With HSE06 hybrid DFT, we obtain for rhombohedral Hg₃Si₄O₈ [R3̄m] a magnetic moment per atom of 0.00 Bohr magnetons per atom.
With r²SCAN+rVV10, we obtain for Mg5Te4S [I-4m2] a magnetic moment per atom of 0.00 Bohr magnetons per atom.
With HSE06 hybrid DFT, we obtain for Ba2CaSnTe4 [Pmc21] a magnetic moment per atom of 0.00 Bohr magnetons per atom.
Calculations on orthorhombic In₄CuNi₂₃Ta₂Te₄ [Amm2] with r2SCAN meta-GGA yield a magnetic moment per atom of 0.00 Bohr magnetons per atom.
Calculations on cubic Al₆Cu₄P₁₆S [Fd3̄m] with r²SCAN+rVV10 yield a magnetic moment per atom of 0.00 Bohr magnetons per atom.
Calculations on monoclinic Sr₁₁Sb₄Te₅ [Cc] with r²SCAN+rVV10 yield a magnetic moment per atom of 0.00 Bohr magnetons per atom.
With r²SCAN+rVV10, we obtain for cubic Ca₂N [Fd3̄m] a magnetic moment per atom of 0.00 Bohr magnetons per atom.
Calculations on orthorhombic CaGeOSe₂ [P2₁2₁2₁] with r²SCAN+rVV10 yield a magnetic moment per atom of 0.00 Bohr magnetons per atom.
Calculations on triclinic Zn₁₄BeMnGe₁₆As₂₄P₈ [P1] with r2SCAN meta-GGA yield a magnetic moment per atom of 0.00 Bohr magnetons per atom.
With r2SCAN meta-GGA, we obtain for trigonal Au₆Sc₄SrKGe₆ [P3] a magnetic moment per atom of 0.00 Bohr magnetons per atom.
Calculations on rhombohedral TiNa₂TeO₆ [R3] with r2SCAN meta-GGA yield a magnetic moment per atom of 0.00 Bohr magnetons per atom.
With r²SCAN+rVV10, we obtain for rhombohedral W₁₉S₃₆ [R3] a magnetic moment per atom of 0.00 Bohr magnetons per atom.